Calculations on interstitial Au in wurtzite GaN (P63mc) (charge +2, spin 1/2, about Cs symmetry, nucleus: Ga with 4 N at 1.90 to 2.01 Å and 1 Ga at 2.73 Å, 5.69 Å from the atom with the most spin) with DD-PBE0 on HSE06 geometries (remark: the isotropic part lacks core polarization) yield an isotropic ⁶⁹Ga hyperfine coupling a of -4.63 MHz and an axial ⁶⁹Ga hyperfine coupling b (A∥ = a + 2b) of -0.34 MHz.
Calculations on Fe on Ga's site next to Li on Ga's site in beta-Ga2O3 (C2/m) (charge 0, spin 5/2, on the Ga site with 4 O at a mean 1.84 Å and the Ga site with 6 O at a mean 2.00 Å, about C1 symmetry, nucleus: Ga with 6 O at 1.93 to 2.07 Å, 4.68 Å from the atom with the most spin) with HSE06 (remark: the isotropic part lacks core polarization) yield an isotropic ⁶⁹Ga hyperfine coupling a of -13.3 MHz and an axial ⁶⁹Ga hyperfine coupling b (A∥ = a + 2b) of -0.23 MHz.